Computed values

Formula & Case & Theory & d(H–Cl) of the forming bond [Å] & Mayer's bond order for the nascent hydrogen-chlorine bond \\
\hline
gas-phase TS for protolytic formation of Ti(CH₃CH₂O)Cl₃ from TiCl₄ and CH₃CH₂OH with release of HCl & on the singlet potential energy surface & ωB97X-D3(BJ) & 1.48 & 0.60 \\